Within BSE on r2SCAN, F6 N1 O1 P1 (P1, No. 1) is found to have a linear dichroism in O K-edge XAS of 15.53 Mb and a BSE depth of the lowest-energy O K-edge XAS peak below the CBM of 8.0 eV.